First-principles data

compound & symmetry & system & method & remark & result \\
\hline
(110)-oriented cubic Co1 Ga1 Mn1 Pt1 surface & F-43m & 4.2 Å thick & HSE06 & - & calculated band gap 0.00 eV \\
tetragonal Cu6 Pd1 Pt1 & P4/mmm & Zn atom occupying a Pd lattice site, sublattice concentration 1/4 & r2SCAN+rVV10 & - & density of states within about 0.4 eV of the Fermi level 0.326 states/eV per atom \\
cubic Al2 N1 Sc6 & Fm-3m & - & HSE06 & - & density of states within about 0.4 eV of the Fermi level 0.710 states/eV per atom \\
(100)-oriented tetragonal Cl2 Fr4 O1 surface & I4/mmm & 5.8 Å thick & r2SCAN+D4 & - & calculated smallest direct gap 1.277 eV \\
(110)-oriented cubic Cr1 Fe1 Si1 V1 surface & F-43m & 4.0 Å thick & PBEsol+DMFT & - & largest lasting moment of a d shell in the paramagnet 1.998 μB; largest instantaneous moment of a d shell 2.753 μB \\
monoclinic Al7 Ca3 Mg2 & C2/m & - & LDA & doubtful: it includes the strain energy of another functional's geometry & formation energy -0.24 eV/atom \\
tetragonal Ge3 N4 & I4_1/amd & B atom occupying a Ge lattice site (4-fold site), sublattice concentration 1/12 & HSE06 & doubtful: it includes the strain energy of another functional's geometry & substitution energy 2.70 eV \\
double perovskite Ca2CoTeO6 & - & neutral Ca on the Co site, 40-site supercell & HSE12s & - & calculated widest gap near the Fermi level 4.691 eV; calculated gap between filled and empty levels 4.691 eV; net spin moment of the cell 9 μB; largest spin moment on one atom 2.756 μB \\
cubic C3 Sc4 & I-43d & - & PET-OMat-S (machine-learned potential) & - & shear modulus (Hill average) 43.46 GPa; Young's modulus (Hill average) 115.2 GPa; elastic constant C11 151.3 GPa; elastic constant C12 89.60 GPa; elastic constant C44 54.67 GPa; Poisson's ratio (Hill average) 0.326 \\
monoclinic Cd2 Pb2 S3 Te1 & Cm & - & PBEsol & - & formation energy -0.46 eV/atom \\
orthorhombic Ag6 Sn2 Zn1 & Immm & - & HSE06 & doubtful: it includes the strain energy of another functional's geometry & formation energy 0.06 eV/atom \\
trigonal C3 N3 Nb2 W4 & P3m1 & Ta atom occupying a Nb lattice site (next to 6 C), doped with 25% tantalum & MS1 & - & density of states within about 0.4 eV of the Fermi level 0.250 states/eV per atom \\
orthorhombic Hg4 Mg1 Se4 Te1 & Imm2 & - & HSEsol & - & calculated band gap 0.21 eV \\
orthorhombic Mo1 Nb2 S8 Zr1 & Pmm2 & - & rVV10 & - & formation energy -1.16 eV/atom \\
(10-10)-oriented trigonal Co7 Ni2 surface & P-31m & 11.0 Å thick & PBEsol & - & density of states within about 0.2 eV of the Fermi level 1.132 states/eV per atom; spin polarisation near the Fermi level -70.04 %; largest spin moment on one atom 1.881 μB \\
InVO4 & Cmcm & Na substituting for In, 1 in 6 & r2SCAN+rVV10 & - & substitution energy 4.65 eV \\
tetragonal Cu2 Ga1 Ni5 & I4/mmm & neutral vacancy on the Ni sublattice (next to 4 Ga and 8 Ni), 32-site supercell & PBEsol+DMFT & - & largest lasting moment of a d shell in the paramagnet 0.202 μB; largest instantaneous moment of a d shell 1.018 μB \\
Cd2ZnSe3 & P31m & (10-10) surface, 18.8 Å film & HSE06 & - & ionization energy 6.29 eV \\
trigonal Ge1 Mg4 O8 Si1 & P3m1 & - & rigid-ion Morse (force field) & - & transverse speed of sound in a polycrystal 3.762 km/s; elastic Debye temperature 561.2 K \\
trigonal Cd2 Mg1 Se3 & P-3m1 & - & HSE06 & - & lattice constant a 3.972 Å; lattice constant c 9.732 Å; density 6.071 g/cm³; mean distance to the nearest neighbour 2.794 Å; shortest distance between two atoms 2.757 Å \\
monoclinic Mg1 O8 Ta2 Ti1 & C2 & Al atom occupying a Ti lattice site, sublattice concentration 1/4 & r2SCAN & - & net spin moment of the cell 1 μB; largest spin moment on one atom 0.195 μB \\
tetragonal Ge1 Ni2 Pd2 Si1 & P4mm & neutral Si on the Pd site (next to 4 Ge, 4 Ni, 4 Pd and 1 Si), 24-site supercell & HSE12 & - & density of states within about 0.4 eV of the Fermi level 0.223 states/eV per atom \\
tetragonal Al8 Sc1 V4 & I4/mmm & - & r2SCAN+rVV10 & - & density of states within about 0.4 eV of the Fermi level 0.606 states/eV per atom \\
(100)-oriented tetragonal Cu1 Ga3 La1 surface & I4mm & 4.2 Å thick & PBEsol & doubtful & density of states within about 0.2 eV of the Fermi level 0.470 states/eV per atom \\